Calculated properties

tetragonal LaRh₂P₂(100) slab (P4/nmm, #129), 12.5 Å slab by hybrid DFT (HSE06) (remark: doubtful: it includes the strain energy of another functional's geometry) => surface energy 1.02 J m-2
cubic MgRuCoGe(110) slab (F-43m, #216), 14.6 Å slab by DFT (r2SCAN) => average distance from each atom to its closest neighbor 2.519 Å, slab thickness between the outermost nuclei 13.42 Å, shortest nearest-neighbor distance 2.434 Å
RhPt, (10-11) surface slab, approx. thickness: 9 Å, orientation: {533} (parent cubic basis), substitution: Co for outermost Pt by DFT (r2SCAN) => net magnetic moment μ 0.69 μ_B/atom
tetragonal Zr₃Pd₂Zn (P4mm, #99), neutral vacancy on the Pd sublattice (14-fold site), cell size N_atoms = 24 by DFT (PBEsol) => density of states N(E) averaged over approximately EF ± 0.4 eV 0.825 states/eV per atom
TaNbMo2S8 (Pmm2), neutral S interstitial, 24-atom cell by rVV10 => density of states N(E) averaged over approximately EF ± 0.4 eV 0.227 states/eV per atom
SrThBr₆, 2D sheet by DFT (r2SCAN) => electron affinity 4.12 eV
tetragonal TiVW(100) slab (P4/nmm, #129), 9.3 Å slab by DFT (PBEsol) => surface energy 2.70 J m-2
rhombohedral PtPd₄Se₈ (R-3m, #166) by DFT (PBEsol) => compression modulus 52 GPa
MgRuO4 (P21/c) by DFT (PBEsol) => theoretical bandgap energy 0.00 eV
monoclinic FeCo₂Pt₅Ni₂ (P2/m, #10) by EAM (force field) => cell volume per atom 12.8 Å^3/atom
orthorhombic AgBiSnS₄ (Imma, #74) by evGW@r2SCAN => theoretical largest spacing between adjacent energy levels near the Fermi level 0.792 eV, theoretical gap between the highest occupied and lowest unoccupied levels 0.792 eV
PdAl4Si (R-3m), Ga substituting for Al (4-fold site), 1 in 16 by DFT (PBEsol) (remark: doubtful) => density of states N(E) averaged over approximately EF ± 0.4 eV 0.341 states/eV per atom
orthorhombic Tl₂Fe₃S₄ (Ibam, #72), Zn-for-Tl substitution, x_Zn = 25% by DFT (r2SCAN) (remark: doubtful) => density of states N(E) averaged over approximately EF ± 0.4 eV 0.387 states/eV per atom, spin polarization ratio near the Fermi energy 3.50 %, total magnetic moment per cell 7.024 Bohr magnetons, highest spin magnetic moment among all atomic sites 3.136 Bohr magnetons
monoclinic RuBiAs(001) slab (P2₁/c, #14), 9.0 Å slab by rev-vdW-DF2 (remark: doubtful: it includes the strain energy of another functional's geometry) => surface energy 1.13 J m-2
ThZrTiO6 (Cm) by SevenNet-0 (machine-learned potential) => E_form -3.43 eV/atom
cubic Co₁₁PbSi₄ (Pm-3m, #221) by DFT (PBEsol) => compression modulus 205 GPa
rhombohedral Ag₃Cu₂Al₃(11-20) slab (R3m, #160), 7.1 Å slab by PET-MAD-S 1.6 (machine-learned potential) => surface energy 1.16 J m-2
orthorhombic Sr₃GeSe₄ (Pmn2₁, #31), neutral vacancy on the Sr sublattice (site 1 of 2), cell size N_atoms = 32 by AM05 => theoretical gap between the highest occupied and lowest unoccupied levels 0.777 eV
trigonal Ta₄W₅(10-10) slab (P-3m1, #164), 11.7 Å slab by PET-OMAD-S (machine-learned potential) => surface energy 3.39 J m-2
hexagonal Sc₃NiGa₃Ge₂ (P-62m, #189) by DFT (r2SCAN) => lattice parameter along the a axis 6.649 Å, lattice parameter c 3.940 Å, density 6.031 g/cc, average distance from each atom to its closest neighbor 2.587 Å, shortest nearest-neighbor distance 2.512 Å
trigonal RbNaPb₂As₂(11-20) slab (P3m1, #156), 4.3 Å slab by DFT (r2SCAN) => surface energy 0.34 J m-2
orthorhombic KGaH₂ (Cmcm, #63) by DFT-LDA (remark: doubtful: it includes the strain energy of another functional's geometry) => E_form -0.38 eV/atom
rhombohedral Ni₃AuBi₈(0001) slab (R-3, #148), 11.2 Å slab by hybrid DFT (HSE06) (remark: doubtful: it includes the strain energy of another functional's geometry) => surface energy 0.79 J m-2
orthorhombic Rh₃CuNi₄ (Cmmm, #65) by DFT (PBEsol) => E_form 0.06 eV/atom
hcp Fe (P63/mmc), Ta substituting for Fe, 1 in 36 by DFT (r2SCAN) (remark: doubtful: the cells may be in different spin or electronic states, so their differences needn't come from the stated change) => energy of substitution -16.62 eV
monoclinic MgHgZn₂Te₂Se₂ (C2, #5) by hybrid DFT (HSE06) => cell volume per atom 28.3 Å^3/atom
cubic HfMoCr₄ (F-43m, #216), neutral vacancy on the Hf sublattice, 24-atom supercell, referenced to the pure elements by DFT (PBEsol) => defect formation enthalpy ΔHf 4.15 eV
orthorhombic Cu₂SiSSe₂(100) slab (Cmc2₁, #36), 11.4 Å slab by MS-PBEl => theoretical Eg^dir 1.650 eV
rhombohedral KInO₂ (R-3m, #166), neutral Li in an interstitial position, cell size N_atoms = 28 by DFT (r2SCAN) => theoretical largest spacing between adjacent energy levels near the Fermi level 2.850 eV, theoretical gap between the highest occupied and lowest unoccupied levels 0.000 eV
monoclinic RbLiZnO₂ (C2/m, #12) by r2SCAN+D3(BJ) => cell volume per atom 13.4 Å^3/atom
Nb2TiMoC4 (I-4m2), Hf substituting for Mo, 1 in 4 by DFT (PBEsol) => density of states N(E) averaged over approximately EF ± 0.4 eV 0.378 states/eV per atom
tetragonal Mg₄RhNi (I422, #97), neutral vacancy on the Mg sublattice, cell size N_atoms = 24 by DFT (r2SCAN) => density of states N(E) averaged over approximately EF ± 0.4 eV 0.465 states/eV per atom